Calculated properties

Crystal	Case	Theory	Remark	Infrared intensity (per cell, field normal to the surface) [km/mol]
α-cristobalite SiO2(101) surface with 4.9 single silanol groups per nm²	band of the Hf-O stretch of OH bonded to Hf and O (mixed with the skeletal bend at O bonded to Hf and O; one mode per cell) at the reacting site after the step O-HfCl3* + H2O2 → O-HfCl2(OOH)* + HCl (earlier: HfCl4 binds at O-H and loses Cl as HCl), 1.6 nm² cell	HSE06-D3(BJ)	not checked against measurements; the product may have lower forms; less sure, as it couples to atoms that were held	0.8